First-principles data

At the r2SCAN meta-GGA level, In2RbCsO3 in P2_13 shows a total magnetic moment per atom of 0.00 μB/atom.
According to HSE06 hybrid DFT, Al4Mg3Ca3C4O4 in R-3m has a total magnetic moment per atom of 0.00 μB/atom.
According to r2SCAN meta-GGA, Cu6NaKS4 in R-3m has a total magnetic moment per atom of 0.00 μB/atom.
At the r2SCAN meta-GGA level, LiC5 in Cmmm shows a total magnetic moment per atom of 0.00 μB/atom.
According to HSE06+D3, AgAsO3 in R-3 has a total magnetic moment per atom of 0.00 μB/atom.
At the HSEsol level, HfAuCsS3 in Cmcm shows a total magnetic moment per atom of 0.00 μB/atom.
At the r2SCAN+rVV10 level, HfSc2MgDy6Se11S3 in P2/m (remark: 4f moments left out) shows a total magnetic moment per atom of 0.00 μB/atom.
At the r2SCAN meta-GGA level, Ti3N3F in P4/mmm shows a total magnetic moment per atom of 0.00 μB/atom.
According to r2SCAN meta-GGA, Ta2MgLiO4F in P-6c2 has a total magnetic moment per atom of 0.00 μB/atom.
At the r2SCAN+U level, Rh2WO6 in Pbcn shows a total magnetic moment per atom of 0.00 μB/atom.
According to r2SCAN meta-GGA, Li2MgGa in P4/nmm has a total magnetic moment per atom of 0.00 μB/atom.
According to r2SCAN meta-GGA, Mo11Sc9Ge4Si12 in Pm has a total magnetic moment per atom of 0.00 μB/atom.
At the r2SCAN meta-GGA level, InLuCaSrTe4 in P2/m shows a total magnetic moment per atom of 0.00 μB/atom.
According to r2SCAN meta-GGA, Fe5CoB2 in I-4m2 has a total magnetic moment per atom of 1.82 μB/atom.
According to r2SCAN meta-GGA, BeNi14Ge5 in P4/nmm has a total magnetic moment per atom of 0.00 μB/atom.
According to r2SCAN meta-GGA, LiGeAsO5 in C2/m has a total magnetic moment per atom of 0.00 μB/atom.
According to r2SCAN meta-GGA, AlMnCo2 in Fm-3m has a total magnetic moment per atom of 1.03 μB/atom. Measurements on it find a saturation moment per atom of 1.01 μB (L2_1 Heusler).
At the r2SCAN meta-GGA level, Co3Mn3Ge2P in P-62m shows a total magnetic moment per atom of 1.32 μB/atom.
According to r2SCAN meta-GGA, RuLuSi3 in P2/m has a total magnetic moment per atom of 0.00 μB/atom.
According to r2SCAN meta-GGA, WVAgO6 in Cc has a total magnetic moment per atom of 0.00 μB/atom.
At the r2SCAN+U level, V2LiO5 in Cmc2_1 shows a total magnetic moment per atom of 0.00 μB/atom.
At the r2SCAN meta-GGA level, Ca2Li3N2 in R-3m shows a total magnetic moment per atom of 0.00 μB/atom.
According to r2SCAN+rVV10, Ga2In6SeS7 in Pm has a total magnetic moment per atom of 0.00 μB/atom.
According to r2SCAN meta-GGA, MoVKO6 in Cc has a total magnetic moment per atom of 0.00 μB/atom.
According to r2SCAN+rVV10, OsAsS in Pbca has a total magnetic moment per atom of 0.00 μB/atom.
According to r2SCAN+rVV10, Ir4Ge5Te3 in P1 has a total magnetic moment per atom of 0.00 μB/atom.
According to r2SCAN+rVV10, Bi6GeTe9I2 in P-3m1 has a total magnetic moment per atom of 0.00 μB/atom.
According to r2SCAN meta-GGA, DyBO3 in C2/c (remark: 4f moments left out) has a total magnetic moment per atom of 0.00 μB/atom.
At the r2SCAN+rVV10 level, PtSeS in F-43m shows a total magnetic moment per atom of 0.00 μB/atom.
At the r2SCAN meta-GGA level, Pt4HgZn3 in P4/nmm shows a total magnetic moment per atom of 0.00 μB/atom.
According to r2SCAN meta-GGA, ZnMgO2 in Cmmm has a total magnetic moment per atom of 0.00 μB/atom.
According to r2SCAN+rVV10, HfRaSe3 in P6_3/mmc has a total magnetic moment per atom of 0.00 μB/atom.